Calculated properties

1. B1 KF, (1 1 0) surface, 20.6 Å film: r²SCAN+D3(BJ)-ATM CBM depth below vacuum 0.41 eV
2. orthorhombic Ga2Al3P2As3 (#44), (1 0 0) surface, 8.0 Å film: r²SCAN+D3(BJ) CBM depth below vacuum 4.11 eV